Computed values

GGA-PBEsol gives ordered LaRuSn₀.₂₅Ge₀.₂₅Si₀.₅ (space group No. 107) a v_L (polycrystal) of 4.071 km/s, an isotropic aggregate V_S of 2.193 km/s and a Debye temperature Θ_D from the average sound velocity of 260.8 K.
GGA-PBEsol gives a (110)-cut slab of MgHfZrAg (t ≈ 9 Å, outermost Ag atoms replaced with Zn) a work function φ of 3.80 eV.
HISS+SOC gives the (112̄0) K₂PbSnAs₂ surface (space group No. 156) (film 8.4 angstroms in thickness) a valence band maximum below the vacuum level of 3.66 eV.
PET-OMat-S (machine-learned potential) gives Ta₆W₅Al (space group No. 71) (remark: without LO-TO splitting) an ω_max(Γ) of 301 cm⁻¹.
LDA gives a neutral La vacancy in CaLaSe2 (space group P4/mmm) (32-atom cell) a density of states within about 0.4 eV of the Fermi energy of 0.243 states/eV per atom.
r²SCAN+D3(BJ)-ATM predicts that a P substitutional on O (PO) (site 3 of 4) in Ba₂WO₅ (space group No. 62) (sublattice concentration 1/20) has a ΔE_sub of 6.76 eV.
GGA-PBEsol gives MnFeNi₆ (space group No. 123) a bulk elastic modulus of 212 GPa.
HSE06 gives the (100) surface of In3Al2AsSb4 (space group C2) (19.8 Å film) a valence band maximum below the vacuum level of 5.01 eV.
r²SCAN gives Ni substituting for Mn in LaMnO3 (space group Pnma) (1 in 8) a ΔE_sub of 1.78 eV.
r²SCAN gives SrCaNH (space group No. 74) (remark: doubtful) a harmonic mean of the directional hole effective masses of 3.168 m_e.
HSE06 gives NaCl-type MnN (remark: not the ground state) a density of states within about 0.4 eV of the Fermi energy of 0.243 states/eV per atom, a spin polarization ratio near the Fermi energy of 84.51 % and a largest local spin magnetic moment μ_spin of 3.869 μ_B. Measurements on MnN (θ, tetragonally distorted rocksalt, I4/mmm) find an ordered moment of 3.3 μB (for Mn, 298 K, neutron powder diffraction).
r²SCAN predicts that a Pb substitutional on Al (PbAl) (next to 12 Ag) in Ag₇Al₃ (space group No. 2) (sublattice concentration 1/9) has a density of states within about 0.4 eV of the Fermi energy of 0.258 states/eV per atom.
r²SCAN+SOC predicts that Ta₄Ir₄Al₇Pb (space group No. 42) (near pair) (remark: doubtful: it includes the strain energy of another functional's geometry) has a pair binding energy (negative = bound) of -0.213 eV.
GGA-PBEsol gives ordered ScSn₂.₅Ge₀.₅ (space group No. 38) an atomic volume of 23.2 A^3/atom.
r²SCAN+D3(BJ) predicts that ordered TaWS₀.₅Se₃.₅ (space group No. 156) has a density of states within about 0.4 eV of the Fermi energy of 0.347 states/eV per atom.
GGA-PBEsol predicts that an In substitutional on Si (InSi) (site 3 of 3) in NbSi₇C₈ (space group No. 115) (sublattice concentration 1/14) has a density of states within about 0.4 eV of the Fermi energy of 0.199 states/eV per atom.
r²SCAN predicts that a Sc substitutional on Hf (ScHf) (8-fold site) in Hf₅Sn₃ (space group No. 193) (sublattice concentration 1/20) has a density of states within about 0.4 eV of the Fermi energy of 0.562 states/eV per atom.
SCAN gives Mg₃RhAg (space group No. 63) a density of states within about 0.4 eV of the Fermi energy of 0.373 states/eV per atom.
r²SCAN+SOC gives a Sb substitutional on Nb (SbNb) (site 4 of 4) in ZrTaNb₄N₆ (space group No. 156) (sublattice concentration 1/16) a density of states within about 0.4 eV of the Fermi energy of 0.272 states/eV per atom.
GGA-PBEsol predicts that a (110)-cut slab of HfZrCSi (~12 Å thick, indexed on the ordered crystal's axes, outermost Si replaced by Ge) has a density of states within about 0.2 eV of the Fermi energy of 0.225 states/eV per atom.
HSE06 gives an As substitutional on Be (AsBe) in Be₂Hf (space group No. 191) (sublattice concentration 1/24) (remark: doubtful: it includes the strain energy of another functional's geometry) a ΔE_sub of -2.54 eV.
r²SCAN+rVV10 gives the (112̄0) Sr₂NiCu surface (space group No. 160) (film 6.2 angstroms in thickness) a γ_surf of 0.82 J/m2.
PET-OMat-S (machine-learned potential) gives Pb2Cd2Sn4TeS7 (space group Cm) a bulk elastic modulus of 25 GPa.
SOGGA predicts that an Al substitutional on In (AlIn) in B2 RhIn (sublattice concentration 1/16) (remark: doubtful: it includes the strain energy of another functional's geometry) has a ΔE_sub of -0.87 eV.